First-principles data

Within DFT-HSE06, VAlO3 (P21/m) (remark: not the ground state) is found to have a ΔEf of -2.88 eV atom⁻¹.

Within DFT-r2SCAN, an aluminum substitutional on germanium (Al(Ge)) (next to 1 Ge, 2 Ir and 1 Rh) in Ca2IrRhGe4 (Amm2) (1 in 16) is found to have an energy of substitution of -0.48 eV.

A (001) film of BaCaSn (about 10 Å thick, with Mg for the outermost Ba) was studied in rVV10, where its WF equals 3.31 eV.

The (11-20) face of Ti2CSb (P63/mmc) (8.0 Å film) was studied in DFT-HSE06, where its WF equals 4.17 eV.

A neutral vacant aluminum site (Va(Al)) in Ga3AlP2Sb2 (Cmm2) (32-atom cell, from the pure elements) was studied in PET-MAD-S 1.6 (machine-learned potential), where its ΔEf equals 2.52 eV.

Within PET-OMAD-S+D3(BJ) (machine-learned potential), BaHBr2 (Pm) is found to have a ΔEf of -1.87 eV atom⁻¹.

Within r2SCAN+SOC, an antimony substitutional on aluminum (Sb(Al)) in C16 Al2Cu (6.25% Sb) is found to have a DOS within ~0.4 eV of EF of 0.286 states/eV per atom.

A chlorine substitutional on selenium (Cl(Se)) (site 1 of 2) in SrCa5Se6 (C2/m) (1 in 18) was studied in DFT-PBEsol (remark: doubtful), where its energy of substitution equals 0.26 eV.

Within DFT-r2SCAN, the (100) face of Nb4Pt (Fmmm) (3.4 Å film) is found to have a mean nearest-neighbour distance of 2.513 Å, an extent of the slab's atomic coordinates along the surface normal of 1.750 Å and a smallest interatomic separation of 2.414 Å.

An antimony substitutional on bismuth (Sb(Bi)) in K2InBiBr6 (R3) (1 in 4) was studied in DFT-r2SCAN, where its a equals 8.055 Å, its c-axis length equals 20.76 Å, its mean dopant–neighbour distance over the 6 closest atoms equals 2.830 Å and its change in cell volume per atom equals -0.551 %.

The (11-20) face of ScInN2 (P3m1) (8.9 Å film) was studied in r2SCAN+D3(BJ)-ATM, where its valence band maximum below the vacuum level equals 4.60 eV.

The (10-10) surface of SrIrZn2 (P63/mmc) (7.4 Å film) was studied in r2SCAN+D3(BJ), where its calculated energy gap equals 0.00 eV.

Neutral antisite manganese on the cobalt sublattice (Mn(Co)) in Mn3Co4Al (I4/mmm) (32-atom cell, from the pure elements) was studied in DFT-PBEsol (remark: doubtful), where its ΔEf equals 0.13 eV.

The (100) surface of PrCuSb2 (P4/nmm) (4.3 Å film) was studied in DFT-r2SCAN, where its total magnetic moment per atom equals 0.64 μB/atom.

A neutral vacant germanium site (Va(Ge)) (site 2 of 2) in BaIr4Ge6 (I-42m) (33-atom cell) was studied in DFT-r2SCAN, where its DOS within ~0.4 eV of EF equals 0.261 states/eV per atom.

Sc2Te (I4/mmm) was studied in DFT-PBEsol, where its DOS within ~0.4 eV of EF equals 0.913 states/eV per atom.

Within PET-OMat-S (machine-learned potential), the (110) face of MgMnAu2 (Fm-3m) (9.0 Å film) is found to have a surface energy per unit area of 0.89 J/m^2.

The (101) face of alpha-cristobalite silicon(IV) oxide (P41212) (4.1 Å film) was studied in DFT-PBEsol, where its surface energy per unit area equals 0.53 J/m^2. Experimentally, SiO2 (phase not stated) has a mean surface energy of 0.287 J/m² (surface free energy in vacuo).

Within DFT (LDA), a neutral vacant palladium site (Va(Pd)) in MgRhPdGa (F-43m) (32-atom cell) is found to have a DOS within ~0.4 eV of EF of 0.367 states/eV per atom.

The (101) face of NaTlO2 (I41/amd) (12.8 Å film) was studied in DFT (LDA) (remark: doubtful: it includes the strain energy of another functional's geometry), where its surface energy per unit area equals 0.65 J/m^2.

Within DFT-r2SCAN, ZrSn3O8 (Immm) is found to have a CBM effective mass of 0.29 m₀.

Within EV93, Ca8Bi3AsO2 (Amm2) is found to have a mh* (harmonic average over directions) of 0.245 m₀.

Within TM, neutral antisite gold on the palladium sublattice (Au(Pd)) (next to 3 Au, 4 Pd and 5 Pt) in Pt3Pd4Au (C2/m) (32-atom cell, from the pure elements) (remark: doubtful: it includes the strain energy of another functional's geometry) is found to have a ΔEf of 0.06 eV.

O substituting for N in Mn7PdN2 (P4/mmm) (1 in 8) was studied in DFT-PBEsol (remark: doubtful), where its DOS within ~0.4 eV of EF equals 0.969 states/eV per atom, its spin polarisation near the Fermi level equals -19.12 %, its total magnetic moment per cell equals 26.04 Bohr magnetons and its largest atomic spin magnetic moment equals 2.914 Bohr magnetons.